First-principles data

r2SCAN+D3(BJ)-ATM predicts that Sr2TiNbO6 [P4/mmm] has a density of states within about 0.4 eV of the Fermi level of 0.200 states/eV per atom.

DFT-PBEsol gives HfO₄Zr(010) surface [Pc] (10.1 Å thick layer) a theoretical band gap of 3.43 eV.

DFT (LDA) predicts that a neutral Ti vacancy defect (site 3 of 3) in C₂Hf₂N₃Ti₃ [R3m] (40-atom host supercell, chemical potentials taken from the elemental phases) (remark: doubtful: it includes the strain energy of another functional's geometry) has a defect formation energy of 6.86 eV.

SevenNet-0 (machine-learned potential) predicts that a substitutional vanadium impurity at the W site (site 3 of 4) in MoW [Pmm2] (substituted fraction x = 1/16) has a substitution energy of -0.47 eV.

EAM (force field) gives a neutral Ag interstitial in 4H-Ag [P63/mmc] (36-atom cell, from the pure elements) a defect formation energy of 4.12 eV.

DFT-PBE gives AsOYZn [P4/nmm] an energy of formation of -1.83 eV/atom.

MACE-MPA-0 (machine-learned potential) gives N₂NbTa(10-10) surface [P-3m1] (7.5 Å thick layer) a surface energy of 2.03 J/m2.

DFT-r2SCAN gives C₂GeSi₂Sn [P3m1] an energy of formation of 0.44 eV/atom.